Simulation summary

BEEF-vdW gives In5AlAs6 in No. 6 a formation energy per atom of -0.3 eV atom⁻¹. MACE-MPA-0 (machine-learned potential) gives CrAu2 in I4/mmm a formation energy per atom of 0.1 eV atom⁻¹.